First-principles data

compound & space group & case & theory & DOS near EF (about ±0.2 eV) [states/eV per atom] & near-EF spin polarization [%] & maximum site-projected spin moment [Bohr magnetons] \\
\hline
orthorhombic ordered MnAl1.5Ga1.5 & C222, no. 21 & +2.4% equibiaxial strain in (001) & HSE06 & 0.353 & -14.19 & 4.162 \\